Computed values

- Ca2PbI6 (P-31m), sheet, 1 layer: HSE06+D3 theoretical bandgap 4.33 eV
- Y₃C₂, slab model of the (112̄0) surface, thickness of about 7 Å, with substitution of the outermost Y by Lu: HSE06 hybrid DFT theoretical bandgap 0.00 eV
- BaRh₂In (#166), (101̄0) surface, film thickness 6.7 Å: DFT-LDA theoretical bandgap 0.00 eV
- Ir₂P₃N (#4): N12 theoretical bandgap 0.41 eV
- Sc₂V₃O₈ (#12), (100) surface, film thickness 9.9 Å: r2SCAN meta-GGA theoretical bandgap 0.39 eV
- Y₄ScCu₅ (#123), (110) surface, film thickness 9.6 Å: DFT-LDA theoretical bandgap 0.00 eV
- Y₃PdAg₂ (#164): r²SCAN+SOC theoretical bandgap 0.00 eV
- Mo₂CoNi₂Si₄ (#44): HSE06 hybrid DFT theoretical bandgap 0.00 eV
- Ag₂Cr₂TiSe₆ (#162): r2SCAN meta-GGA theoretical bandgap 0.38 eV
- ZrPt₂S₂Se₄ (#8), 2D slab, 1-layer slab: sX-LDA theoretical bandgap 1.13 eV
- Ti₃NbFe₂ (#123): HSE06 hybrid DFT theoretical bandgap 0.00 eV
- GaF₃ (#166): DD-r²SCANH theoretical bandgap 11.03 eV [observed: GaF3 (R-3c): band gap = 9.8 eV]